Computed values

Q: What does r2SCAN on r2SCAN+rVV10 geometries give for intact adsorbed GaMe3 on bare alpha-Al2O3 (0001) (surface coverage 0.73 nm⁻²) (remark: at best metastable, as a reacted form is lower)?
A: The change in vacuum level on adsorption (after minus before) is -0.41 eV.

Q: What does r2SCAN on r2SCAN+rVV10 geometries give for intact adsorbed MgCp2 on hydroxylated monoclinic HfO2(-111) surface (2.3 terminal OH/nm², 2.3 bridging OH/nm²) (surface coverage 0.76 nm⁻²) (remark: partly dissociated, with a bond stretched by over 18%)?
A: The change in vacuum level on adsorption (after minus before) is 0.14 eV.

Q: What does r2SCAN on r2SCAN+rVV10 geometries give for reacted HfI4 (inserted into a surface Si-O bond) on dried amorphous SiO2, with strained, exposed Si and 1.4 free OH per nm² (coverage 0.69 per nm²) (remark: one small patch, and a learned potential made the glass; the surface is metastable, as it has a lower form; other products may be lower)?
A: The change in vacuum level on adsorption (after minus before) is 0.25 eV.

Task: estimate the r2SCAN on r2SCAN+rVV10 geometries result for intact adsorbed MeOH on bare (-111) surface of monoclinic ZrO2 (surface coverage 0.75 nm⁻²).
Answer: change in vacuum level on adsorption (after minus before) -0.33 eV

Task: estimate the r2SCAN on r2SCAN+rVV10 geometries result for reacted 3-hexyne (inserted into a surface Si-Si bond) on silicon (100) surface (2×1) whose dimers each carry one hydrogen atom and one OH group, with all the groups on the same side of the row (surface coverage 0.85 nm⁻²) (remark: other products may be lower).
Answer: change in vacuum level on adsorption (after minus before) -0.35 eV

Task: estimate the r2SCAN on r2SCAN+rVV10 geometries result for intact adsorbed W(CO)6 on bare a-InGaZnO4 surface (surface coverage 0.86 nm⁻²) (remark: one small patch, and a learned potential made the glass; a bond of the surface opens).
Answer: change in vacuum level on adsorption (after minus before) -0.54 eV

Q: What does r2SCAN on r2SCAN+rVV10 geometries give for reacted HCOOH (split into CHO2 (on Al) and H (on N)) on clean (10-10) surface of AlN (surface coverage 1.08 nm⁻²) (remark: other products may be lower)?
A: The change in vacuum level on adsorption (after minus before) is -0.51 eV.

Task: estimate the r2SCAN on r2SCAN+rVV10 geometries result for the adsorbed product of the step N-H* + Zr(NMe2)4 → N-Zr(NMe2)3* + HNMe2 on β-Si3N4(0001) with 6.0 NH2 and 6.0 NH per nm² (coverage 0.67 per nm²) (remark: the product may have lower forms).
Answer: change in vacuum level on adsorption (after minus before) 0.60 eV

Q: What does r2SCAN on r2SCAN+rVV10 geometries give for intact adsorbed acetylacetone (enol) on bare GaAs(110) (coverage 0.74 per nm²)?
A: The change in vacuum level on adsorption (after minus before) is -1.16 eV.

Task: estimate the r2SCAN on r2SCAN+rVV10 geometries result for reacted ClF3 (split into Cl (on Si) and 3 × F (on Si)) on Si0.5Ge0.5(100)-2×1 with 1 ML of H (one on every dimer atom) (surface coverage 0.82 nm⁻²) (remark: one random arrangement of the alloy; other products may be lower).
Answer: change in vacuum level on adsorption (after minus before) 0.38 eV

Task: estimate the r2SCAN on r2SCAN+rVV10 geometries result for intact adsorbed Zr(NEtMe)4 on clean (100) surface of MgO (surface coverage 0.71 nm⁻²).
Answer: change in vacuum level on adsorption (after minus before) -0.09 eV

Task: estimate the r2SCAN on r2SCAN+rVV10 geometries result for reacted ZnEt2 (split into C2H5Zn (on Ge) and C2H5 (on Ge)) on bare Ge(100) p(2×2) surface with tilted dimers (surface coverage 0.78 nm⁻²) (remark: other products may be lower).
Answer: change in vacuum level on adsorption (after minus before) -0.38 eV